Simulation summary

an O vacancy in amorphous InGaZnO4 (cooled at 270 K/ps), mean over sites by DD-PBE0 (remark: a learned potential made the glass; not checked against measurements; some of its traps are shallow in r2SCAN, and may ionise in a larger cell) => transition level (2+/0) below Ec 0.30 eV, energy separation EC − ET for the +2/0 transition, each charge state having made any downhill hop 0.24 eV, ε(+2/0) below the CBM, with both charge states at the same site 0.45 eV
EtOH adsorbed on fluorinated monoclinic HfO2(001), with 7.6 bridging F per nm², coverage 0.95 per nm², intact by RPA+rSE@PBEsol//r²SCAN+rVV10 (remark: not checked against measurements; one of several forms of this termination; the surface is metastable, as it has a lower form) => E_slab+ads − E_slab − E_ads,free -1.61 eV
fluorinated m-ZrO2(-111) with 18.0 F/nm², reaction Zr* + 4 F* + 3 SiBr4(g) → Zr vacancy + ZrFBr3(g) + 3 SiFBr3(g) at a top Zr atom (originally bonded to already come out onto the surface, 6.4 Å from its site, and has 6 F), in a rebuilt form of the surface, 1.33 nm² cell by r²SCAN+rVV10 (remark: this method missed its lab check on which materials etch; the surface has many rebuilt forms, and lower ones may exist; the surface is metastable, as it has a lower form) => overall reaction energy per atom removed 1.41 eV
H-terminated Si(100)-(2×1) (one H per dimer atom), band of the Si-H stretch of SiH bonded to three Si (2 modes per cell) at the reacting site before the step Si-H* + HfI4 → Si-HfI3* + HI, 1.2 nm² cell by DFT (PBEsol) => intensity-weighted centroid of the harmonic frequencies 2095 cm⁻¹
gas-phase dipolar dissociation e⁻ + TiCl(NH3) → TiCl⁻ + NH3⁺ + e⁻ by ωB97M-V//ωB97X-D3(BJ) (remark: not checked against measurements; a ground state's spin is unsure) => thermodynamic threshold energy at 0 K 9.98 eV
Ag substituted at the W position in non-crystalline W36Si14N50, mean over sites by r2SCAN meta-GGA (remark: not checked against measurements; a learned potential made the glass; some hops end in hardly any well; the glass settled further at some sites; sites were chosen for an easy hop of the host's atom) => Em (hop into adjacent W vacancy) 0.49 eV
gas-phase dissociative electron attachment e⁻ + ZnEt(NiPr2) → Zn(NiPr2)⁻ + C2H5 by PBE0-D3(BJ)//ωB97X-D3(BJ) (remark: not checked against measurements) => thermodynamic threshold energy at 0 K 1.67 eV
octafluorocyclobutane adsorbed on bare β-Ga2O3(010), coverage 0.73 per nm², intact by RPBE-D3//r²SCAN+rVV10 (remark: not checked against measurements; the surface is metastable, as it has a lower form) => E_slab+ads − E_slab − E_ads,free -0.20 eV